DFT results

[HISS] TiSi₂Se₆ (P-31m) (remark: without LO-TO splitting): highest optical phonon frequency at Γ = 374 cm⁻¹
[DFT (PBEsol)] W₂Ta₂C₃ (C2/m): Debye characteristic temperature from elastic data = 485.8 K